- gaseous Bi(SH)⁻, doublet, anion of: (sulfanyl)bismuth: ωB97X-D3(BJ) Bi-S distance 2.550 Å
- decomposition of surface-bound MoO2F2 to surface-bound MoOF2 and oxygen adatom on Mo(110): rev-vdW-DF2 (remark: it probably has a faster way to split) Mo-O distance in the transition state (breaking bond) 2.65 Å, magnitude of the transition state's imaginary frequency (rigid slab) 10 cm-1, net Bader charge on the adsorbate in the transition state -1.98 e, zero-point correction to the forward barrier -0.02 eV
- gas-phase dissociative ionization e⁻ + CH2=CMeCOOMe → CH3C(CH2)CO⁺ + OCH3 + 2 e⁻, parent molecule: methyl methacrylate: ωB97M-V//ωB97X-D3(BJ) thermochemical threshold energy at 0 K 10.82 eV
- rearranged OH-terminated amorphous InGaZnO4 with 1.7 OH/nm² replaced by Cl, reaction OH(surface) + 1/2 Cl2(g) → Cl(surface) + 1/2 O2(g) + 1/2 H2(g), 1.16 nm² supercell: rev-vdW-DF2//r2SCAN+rVV10 (remark: not checked against measurements; one patch of a glass that a learned potential made) mean reaction energy (from zero up to this coverage) 0.78 eV
- bare Ru(0001), reaction Hf(NMe2)4 → C8H23HfN4* + H* (by C-H scission; Hf(NMe2)4 = tetrakis(dimethylamido)hafnium) at a full inhibitor layer of CF3COOH (bound by CF3COOH → C2O2F3* + ½ H2; 6.3 per nm²), 1.57 nm² cell: r2SCAN+rVV10 (remark: not checked against measurements; a higher saddle may lie on the way; other bonds change too; the inhibitors move aside, over an unknown barrier) transition-state energy (relative to the separated reactants) 1.87 eV, shift of the transition-state energy by the inhibitor (inhibited less uninhibited surface, each at its best site) 5.45 eV
- hydroxylated ZrO2(-111) in the monoclinic phase, with 4.5 bridging OH/nm², tetrakis(dimethylamido)hafnium adsorbed on a full inhibitor layer of (dimethylamino)trimethylsilane (bound by SiMe3(NMe2) + H* → SiC3H9* + C2H7N; 3.0 per nm²), A = 1.33 nm², P = 10 Pa: transition-state theory on ωB97M-V//r2SCAN+rVV10 (remark: not checked against measurements; with estimated vibrations) log10 of the equilibrium fractional coverage by the intact molecule, ignoring reactions (250 °C) -8.6
- amorphous SiO2 with 4.1 OH per nm², surface O atom (bonded to Si, and to Si of the adsorbate; 0.4 Å below the adsorbate-free surface's top heavy atom) beside the adsorbed product of the step O-Si(nPr)(OMe)2* + H2O → O-Si(nPr)(OH)(OMe)* + MeOH (earlier: Si(nPr)(OMe)3 binds at O-H and loses OMe as MeOH), coverage 0.69 per nm²: PBEsol ΔSCF on r2SCAN+rVV10 geometries (remark: its lab check passed, but had no case like this; one small patch, and a learned potential made the glass; the surface is metastable, as it has a lower form; the product may have lower forms) core-level O 1s binding energy (from the vacuum level of the adsorbate-free surface, calibrated to one measured line) 537.74 eV, core-level O 1s binding-energy shift (relative to the substrate's own line) -0.42 eV
- one Mn atom on substrate-free monolayer 1H-WSe2 with an isolated O_Se point defect in the top Se sublayer: HSE06+rVV10 on r2SCAN+rVV10 geometries (remark: not checked against measurements; assumes that the spin changes freely) barrier to pass through the sheet from where it lands (from above) 2.63 eV, barrier to pass through the sheet from where it lands (from below) 1.97 eV
- amorphous HfO2 with 6.7 OH per nm², surface O atom (bonded to 3 Hf, and to Hf of the adsorbate; 3.7 Å below the adsorbate-free surface's top heavy atom; one of 2 alike) beside intact adsorbed HfF4, coverage 0.84 per nm²: r2SCAN on r2SCAN+rVV10 geometries (remark: one small patch, and a learned potential made the glass) Bader charge of O (ground state) -1.35 e, Bader charge of O (with the core hole, counting its charge) -0.81 e, range of the initial-state O 1s shifts over the like atoms (highest less lowest) 0.11 eV
- gaseous HfCp2(NH2), name: amidobis(cyclopentadienyl)hafnium: r2SCAN-D4//ωB97X-D3(BJ) (remark: not checked against measurements) vertical ionization energy 5.43 eV, adiabatic ionization energy 5.40 eV
- gas-phase reaction GeMe3(OEt) → GeHMe3 + MeCHO: CCSD(T)//PBE0-D3(BJ) (remark: not checked against measurements) reaction enthalpy at 298 K 106.2 kJ/mol
- bare W(110), reaction SiH(NMe2)3 → SiH(NMe2)2* + NMe2* (SiH(NMe2)3 = tris(dimethylamino)silane), 1.13 nm² cell: optB88-vdW//r2SCAN+rVV10 (remark: r2SCAN+rVV10 missed its lab check on barriers) activation barrier (from the adsorbed state) 0.20 eV, transition-state energy (relative to the separated reactants) -1.62 eV
- H-terminated Si(001)-(2×1) with a nearby top-layer P atom (one atom, nearest equivalent site not bonded to the reaction site), reaction H* + H* → H2(g) (recombinative desorption) at neighbouring atoms of two dimers in one row (Si-H and Si-H), no H on P, 2.36 nm² surface cell: transition-state theory on RPBE//r2SCAN+rVV10 (remark: r2SCAN+rVV10 missed its lab check on barriers) log10 of the rate constant of crossing the barrier in s⁻¹ (400 °C) -1.7, log10 of the rate constant of crossing the barrier in s⁻¹ (600 °C) 1.9, log10 of the rate constant of crossing the barrier in s⁻¹ (800 °C) 4.2, log10 of the rate constant of crossing the barrier in s⁻¹ (1000 °C) 5.8
- TiN(111) surface with a full O monolayer at bulk-continuation N sites, one in three O present as O-H, reaction Mo(CO)6 → Mo(CO)5* + CO, surface cell area 0.93 nm²: RPBE//r2SCAN+rVV10 (remark: not checked against measurements) reaction energy (from the separated reactants to the adsorbed products) 1.57 eV, reaction energy (from the separated reactants to the separated products) 1.53 eV, desorption energy of the gaseous product -0.04 eV
- free-standing Hf0.5Zr0.5O2 slab (parent phase: polar orthorhombic Pca21, orientation: (111), cation layers: 5), 1 × (H⁺ attached to the negative side, Cl⁻ to the positive side) per 45 Å² cell, Hf and Zr occupying alternate planes, polar along c: one-shot HSE06 on r2SCAN+rVV10 orbitals and geometries (remark: not checked against measurements; sensitive to the arrangement of H) change in ionisation energy from the bare film (from the bulk band edge, mean of both faces) -0.16 eV
- the gas-phase oxidative addition RhCl(CO) + CH3OH → RhH(CH3O)Cl(CO): CCSD(T)//ωB97X-D3(BJ) (remark: the same calculation in ωB97M-V missed its lab check on activation energies; its basis overbinds saddles with such heavy atoms, so the barrier is probably too low) activation enthalpy at 298 K (from separated reactants, triplet path) 127.7 kJ/mol